Calculated properties

| formula | symmetry | system | method | result |
|---|---|---|---|---|
| ZrSe2S | P21/m | (10-1) surface plane, top layer S, then 2 Se | r2SCAN+rVV10 | change in distance of the outermost S atoms from the slab midplane on relaxation -0.08 angstrom |
| Ta2As | Pnnm | (100) surface plane, top layer half a plane of As, then TaAs, Ta, Ta, Ta2As, Ta, Ta, Ta2As, Ta, Ta, TaAs and 2 As | r²SCAN | change in distance of the outermost As atoms from the slab midplane on relaxation 0.07 angstrom |
| titanium(IV) oxide-II | Pbcn | (010) surface plane, top layer 2 O, then Ti | r²SCAN | change in distance of the outermost O atoms from the slab midplane on relaxation 0.04 angstrom |
| CaCuO2 | Cmmm | (111) surface, ending in half a plane of O over O and CaCu | r²SCAN | change in distance of the outermost O atoms from the slab midplane on relaxation -0.26 angstrom |